At the PBEsol level, K migration by the interstitial mechanism in Si2N2O in Cmc21 (path: the lowest for long-range travel along one line, charge +1) (remark: not checked against measurements) shows a lowest principal value of the saddle's elastic dipole less the ground state's orientation average (positive if it expands the crystal) of -4.7 eV, a middle principal value of the saddle's elastic dipole less the ground state's orientation average (positive if it expands the crystal) of -0.7 eV and a highest principal value of the saddle's elastic dipole less the ground state's orientation average (positive if it expands the crystal) of 7.7 eV.

At the HSE06 on r2SCAN geometries level, an In atom (bonded to 5 O; to 6 O without the defect; 2.65 Å from the defect) at interstitial H (charge +1; as a hydroxyl; nearest metals Zn at 2.3 Å, Zn at 2.5 Å, In at 2.6 Å, In at 2.8 Å and In at 2.8 Å) in amorphous In-Ga-Zn oxide (In:Ga:Zn = 3:1:1) (remark: such values missed their lab check, which had only other elements; a learned potential made the glass; includes a lasting rearrangement of the glass; the sign means little, as η is near 1) shows a quadrupole coupling C_Q of ¹¹⁵In of 212 MHz.

According to r2SCAN molecular dynamics, one impact of a neutral 25 eV Cl atom on bare Mo(110) (incident along the normal, aimed at a point 0.1 Å from the highest Mo atom, on a line that passes 0.10 Å from Mo at the top and 1.47 Å from Mo 2.1 Å below the top, slab at 0 K, depths below the host's highest atom, negative above it) (remark: one trajectory, not a mean) has a distance from the projectile to its nearest atom (at 0.7 fs) of 3.51 Å, a distance from the projectile to its nearest atom (at 5.9 fs) of 2.88 Å, a distance from the projectile to its nearest atom (at 11 fs) of 2.24 Å, a distance from the projectile to its nearest atom (at 16.2 fs) of 1.62 Å, a distance from the projectile to its nearest atom (at 20.4 fs) of 1.42 Å and a distance from the projectile to its nearest atom (at 28.6 fs) of 2.20 Å.

According to transition-state theory on PBEsol, a single Ag adatom on Rh(111) under 1.5% of biaxial compression (remark: not checked against measurements) has a rate per path of hopping in the easiest direction (25 °C) of 4.7e+10 s⁻¹.

At the B2GP-PLYP-D3(BJ)//ωB97X-D3(BJ) level, the gas-phase dissociative ionization e⁻ + NbF5(NCMe) → NbF5 + MeCN⁺ + 2 e⁻ (NCMe: acetonitrile) (remark: not checked against measurements) shows a thermochemical threshold energy at 0 K of 12.97 eV.

According to PBEsol ΔSCF on HSE06 geometries, an Al atom (bonded to 5 O at 1.79 to 1.94 Å; 2.3 Å from the defect's centre; 5.5 Å into the amorphous Al2O3 from the other interface) at an O vacancy (charge 0; 4.2 Å into the amorphous Al2O3 from the interface) in a stack of amorphous Al2O3 on amorphous In3GaZn2O8 (remark: atoms' shifts narrowly missed their lab check; one small model of the interface; the frozen core made Al's shifts 12% off in test molecules) has a core-level Al 2p binding-energy shift (relative to the same atom without the defect) of -0.20 eV, an initial-state part of the Al 2p shift (relative to the same atom without the defect) of -0.08 eV and a final-state (screening) part of the Al 2p shift (relative to the same atom without the defect) of -0.12 eV.

According to HSE06, an interstitial sulfur atom in hexagonal La2O3 in P-3m1 (in the most stable geometry along its diffusion pathway) (remark: a rival form or path lies close; not checked against measurements) has a lowest principal value of the elastic dipole (positive if it expands the crystal) (charge +2, Fermi level at the valence band top) of 9.6 eV, a middle principal value of the elastic dipole (positive if it expands the crystal) (charge +2, Fermi level at the valence band top) of 12.5 eV and a highest principal value of the elastic dipole (positive if it expands the crystal) (charge +2, Fermi level at the valence band top) of 22.1 eV.

At the HSE06 on r2SCAN geometries level, an O atom (bonded to 2 Ga; 1.59 Å from the defect) at interstitial H (charge -1; as a hydroxyl; nearest metals Zn at 2.5 Å, Ga at 2.5 Å, Zn at 2.5 Å, Ga at 2.6 Å and Ga at 3.0 Å) in amorphous Ga-Zn mixed oxide with a molar Ga-to-Zn ratio of 1:1 (remark: such values missed their lab check; a learned potential made the glass; metals trap two of the electrons; includes a lasting rearrangement of the glass) shows a quadrupole coupling C_Q of ¹⁷O of -5.56 MHz.